Computed values

crystal, symmetry, system, theory, remark, result
Pca2_1 Hf0.5Zr0.5O2 (011) slab in vacuum (8 cation layers), -, "spontaneous polarization along c, Hf/Zr/Hf/Zr plane sequence, top and bottom surfaces each with 3 HF added per 37 Å²", r2SCAN+rVV10, not checked against measurements, spacing between cation layers 7 and 8 (counted from the polarization's positive face) 1.745 Å
amorphous SiO2 with 4.1 OH per 100 Å² of surface, -, "bis(ethylcyclopentadienyl)ruthenium adsorbed on a full inhibitor layer of acetylacetone (enol) (bound by Hacac → C5H7O2* + H*; 0.7 per nm²), 1.45 nm² periodic slab model", transition-state theory on rev-vdW-DF2//r2SCAN+rVV10, not checked against measurements; one patch of a glass that a learned potential made; the slab has a lower form; with estimated vibrations, Arrhenius activation energy of molecular desorption (250 °C) 0.86 eV; log10 of the rate constant of molecular desorption in s⁻¹ (150 °C) 7.9; log10 of the rate constant of molecular desorption in s⁻¹ (250 °C) 9.9; log10 of the rate constant of molecular desorption in s⁻¹ (350 °C) 11.3
amorphous gallium-zinc oxide (2:1 Ga:Zn), -, "O atom (bonded to 3 Ga at 1.82 to 2.06 Å), pristine, quenched model 1", HSE06 on r2SCAN geometries, such values missed their lab check; a learned potential made the glass, quadrupole coupling C_Q of ¹⁷O 5.54 MHz
beta-silicon nitride, P63/m, "nitrogen-site vacancy paired with a magnesium-for-silicon substitution, N sublattice position coordinated by 3 Si atoms, mean separation 1.73 Å, total spin magnetization 0 μB (charge state +1), 1 μB (charge state 0)", r2SCAN + one-dimensional multiphonon theory with HSE06 coupling, "a lower electronic state was found; one charge is never the lowest (negative U); the carrier changes its orbital on the way; other routes probably dominate; such values missed their lab check badly, and real capture can be far faster", direct multiphonon capture cross-section at 300 K (hole capture at charge 0) 8.1e-18 cm²
wurtzite aluminum nitride, P63mc, "aluminum-site vacancy paired with a carbon-for-nitrogen substitution, charge -1, spin 1/2, about Cs symmetry, nucleus: Al with 4 N at 1.87 to 1.89 Å, 1.87 Å from the atom with the most spin, mean of 2 alike", PBEsol on HSE06 geometries, this charge is never the stable one, quadrupole coupling eQVzz/h of ²⁷Al -3.67 MHz; net spin on the atom (in its Voronoi cell) 0.001 electrons
gas-phase reaction [V(NCO)4]2 → 2 V(NCO)4, -, -, r2SCAN-D4//PBE0-D3(BJ), not checked against measurements; a ground state's spin is unsure, dissociation enthalpy at 298 K 57.5 kJ/mol
"Si(001)-(2×1):H with one As atom in the nearest like top-layer position not directly bonded to the reaction site, which is itself not part of the H coverage", -, "reaction Si2H6(g) → SiH3* + SiH3* (dissociative adsorption) at the two atoms of one dimer (bare Si and bare Si), As without H, 2.36 nm² supercell", r2SCAN+rVV10, -, zero-point correction to the activation barrier (from the adsorbed state) -0.07 eV; zero-point correction to the transition-state energy (relative to the separated reactants) -0.04 eV; zero-point correction to the adsorption energy before reaction 0.03 eV; zero-point correction to the reaction energy (from the separated reactants to the product) 0.05 eV
Si3H8(ads) → SiH3SiHSiH3(ads) + H(ads) on Si-terminated tetragonal WSi2(112), -, -, harmonic transition-state theory on RPBE//rev-vdW-DF2, -, "log10 of the backward rate constant in s⁻¹ (300 °C, per site at unit coverages) -2.1; log10 of the reaction probability per collision from the gas (300 °C) -10.3"
an extra Al atom in amorphous SiOCN with 11% H, -, Fermi level at mid-gap, DD-PBE0 on r2SCAN geometries, not checked against measurements; the glass is a bond-switching model, most stable charge state 1 e
otherwise H-covered Si(110), -, "reaction SiH2Cl* + H* → SiH2* + HCl(g) (elimination from an adsorbed fragment; the group's Cl leaves with the other site's H, and its Si atom bonds to that site) at two bonded surface atoms (Si-SiH2Cl and Si-H), 1.25 nm² cell", RPBE//r2SCAN+rVV10, not checked against measurements; a lower path may exist, activation barrier 2.68 eV; reverse barrier (from the adsorbed products) 0.58 eV
gas-phase dissociative electron attachment e⁻ + SiCl(OMe)2 → Si(OMe)2 + Cl⁻, -, -, B2GP-PLYP-D3(BJ)//ωB97X-D3(BJ), not checked against measurements, thermochemical threshold energy at 0 K -0.78 eV
amorphous indium-zinc oxide (2:1 In:Zn), -, "In atom (neighbours O at 2.12, 2.15, 2.16, 2.17 and 2.19 Å; nearest metal Zn at 3.05 Å; 4.79 Å from the defect) at an O vacancy (charge +1; the missing O was bonded to 2 In and 1 Zn; nearest metals Zn at 2.0 Å, In at 2.0 Å, In at 2.0 Å, In at 3.6 Å and Zn at 3.6 Å)", HSE06 on r2SCAN geometries, not checked against measurements; a learned potential made the glass; the structure isn't a minimum in HSE06; it may ionize in a larger cell; this method's Ga and In couplings were 30 to 70% too small in two measured radicals; the isotropic part lacks core polarization; this form is never the stable one in HSE06, isotropic ¹¹⁵In hyperfine coupling 64.9 MHz; principal ¹¹⁵In hyperfine value (smallest in size) 64.1 MHz; principal ¹¹⁵In hyperfine value (middle in size) 64.5 MHz; principal ¹¹⁵In hyperfine value (largest in size) 66.1 MHz
PtSi (platinum silicide), Pnma, "suspended 0.74 nm diameter [100]-oriented nanowire, 16 atoms/cell, cell formula Pt8Si8, 300 K, I ∥ wire axis", PBEsol + non-self-consistent spin-orbit coupling on rescaled r2SCAN geometries, not checked against measurements; partly reconstructed from the ideal cut, ballistic conductance (Fermi level shifted by -0.2 eV) 2.24 G₀; ballistic conductance (Fermi level shifted by -0.1 eV) 1.62 G₀; ballistic conductance (Fermi level shifted by +0.1 eV) 1.37 G₀; ballistic conductance (Fermi level shifted by +0.2 eV) 2.32 G₀
the reaction (EtCp)* + O* → cyclo[C(CHCH3)CHCHCHCH]* + OH* on Rh(111), -, -, rev-vdW-DF2, not checked against measurements, reaction energy (each species adsorbed separately) -0.17 eV
substitutional Mg at the Rh site 0.2 Å below the Al/Rh-terminated RhAl(110) surface, -, Mg moves off-site on relaxation, r2SCAN+rVV10 on rescaled rev-vdW-DF2 geometries, the same calculation in rev-vdW-DF2 missed its lab check on pure metals, "substitution energy (Mg taken from solid Mg, Rh returned to solid Rh) 0.97 eV; segregation energy (from the like site 4.3 Å deep, negative if this site is favored) -1.93 eV"
"O2 on defective single-layer MoS2 (unsupported), with 1 in 16 S sites of the top S layer vacant", -, "non-dissociative adsorption, θ = 0.72 nm⁻²", r2SCAN+rVV10, -, net Bader charge on the adsorbate -1.13 e; vacuum level shift on adsorption 0.08 eV; magnitude of the adsorbate's Hirshfeld spin moment 0.00 μB
tungstenite (tungsten disulfide), P63/mmc, interstitial copper, DD-RSH-CAM, a lower state may be missing; a less sure level; may be too deep; less sure for a partly filled d or f shell; this method missed its lab check, transition level above valence band (+1/0) 1.51 eV; transition level below conduction band (+1/0) 0.11 eV
step in which surface-bound cyclopentadienyl reacts with one O adatom to leave the CCHCHCHCH ring and OH bound to Ru(0001), -, -, RPBE//rev-vdW-DF2, -, activation barrier from the separately adsorbed reactants 1.82 eV
zinc-blende GaAs, F-43m, "I on As's site, charge +2, no free-carrier scattering", PBEsol (partly with r2SCAN force constants) + T-matrix and Boltzmann transport, the same calculation in r2SCAN missed its lab check on dopants that give free carriers; the defect's scattering is probably a little low, threshold defect concentration (lowering the lattice thermal conductivity at 300 K by 10%) 8.3e+18 cm⁻³; threshold defect concentration (lowering the lattice thermal conductivity at 300 K by 50%) 1.4e+20 cm⁻³
wet-etch step in which HF(aq) and H3O⁺(aq) together cleave the Si-O bond of SiF3-OB(OH)2 (model cluster for borosilicate glass), -, "with 3 extra water molecules treated explicitly, 1 mol L⁻¹ preassembled etchant, via an associative pathway", r2SCAN-D4/SMD//B3LYP-D4, this method missed its lab check, "Gibbs energy of the reactant complex relative to the separated reactants (25 °C) 29.0 kJ/mol; Gibbs energy of the first transition state relative to the separated reactants (Si-F forms and H transfer, 25 °C) 42.2 kJ/mol; Gibbs energy of the first intermediate relative to the separated reactants (adduct, 25 °C) 10.0 kJ/mol; Gibbs energy of the second intermediate relative to the separated reactants (adduct, 25 °C) 15.2 kJ/mol; Gibbs energy of the third transition state relative to the separated reactants (Si-O breaks, 25 °C) 22.4 kJ/mol; Gibbs energy of the product complex relative to the separated reactants (25 °C) 14.2 kJ/mol"
gaseous TaO2I⁺, -, "doublet, cation of: iododioxotantalum", ωB97X-D3(BJ), -, highest Hirshfeld spin population on one O atom 0.16; Hirshfeld spin population on the I atom 0.87
LuNiAl, P-62m, structure optimized with r2SCAN, r2SCAN meta-GGA, -, "product ρλ of resistivity and mean free path (constant mean free path, along a) 17.4 ×10⁻¹⁶ Ω m²; product ρλ of resistivity and mean free path (constant mean free path, along c) 7.23 ×10⁻¹⁶ Ω m²; product ρλ of resistivity and mean free path (constant mean free path, from the conductivity's mean over directions) 11.8 ×10⁻¹⁶ Ω m²"
W self-diffusion along the Σ9 (114)[1-10] symmetric tilt grain boundary in bcc W, -, -, RPBE, the same calculation in r2SCAN missed its lab check, activation energy including any defect formation (along [1-10]) 2.39 eV; activation energy including any defect formation (along [22-1]) 3.13 eV; activation energy in the easiest direction minus the bulk's -2.49 eV
"missing O atom with H added, near the boundary of amorphous Al2O3 on amorphous InGa3Zn2O8", -, 2.6 angstroms inside the InGa3Zn2O8 (amorphous) from interface 1, TASK, one site in one model; the glass itself may hold the carrier; the passivant doesn't stay bonded at the defect; includes a wider rearrangement of the stack; the same calculation in HSE06 missed its lab check, transition level above valence band of amorphous InGa3Zn2O8 (+3/+1) 1.96 eV